Computed values

Compound	Symmetry	System	Method	Remark	Surface energy [J/m2]
(110)-oriented MgVRu2 surface	P4/mmm	slab thickness = 6.3 Å	PBEsol	-	2.44
(100)-oriented YFe4Si2 surface	P4_2/mnm	slab thickness = 7.0 Å	HSE06	doubtful: it includes the strain energy of another functional's geometry	2.10
Sr2Ca	I4/mmm	(110) surface, 11.6 Å film	AM05	doubtful: it includes the strain energy of another functional's geometry	0.56
CaMgAl	P-62m	(10-10) surface, 20.3 Å film	LDA	doubtful: it includes the strain energy of another functional's geometry	0.99
(010)-oriented Ru3CoNi2 surface	Cm	slab thickness = 5.2 Å	BEEF-vdW	doubtful: it includes the strain energy of another functional's geometry	2.66
(001)-oriented RbLiBr2 surface	P4/nmm	slab thickness = 9.6 Å	PBEsol+D3(BJ)	doubtful: it includes the strain energy of another functional's geometry	0.27
Ta5Rh4Pd	P4/mmm	(101) surface, 5.6 Å film	PBEsol	-	2.88
(10-10)-oriented MgRh3In2 surface	P-3m1	slab thickness = 15.5 Å	MS-PBEl	doubtful: it includes the strain energy of another functional's geometry	1.89